Computed values

[r²SCAN] TlTaAs2O8 in #164: electron effective mass = 0.87 electron masses
[r²SCAN] InBi2O4Br in #123: electron effective mass = 0.27 electron masses
[r²SCAN] BiZn2O6P in #62: electron effective mass = 0.91 electron masses
[r²SCAN] Sc5LiS8 in #216: electron effective mass = 0.69 electron masses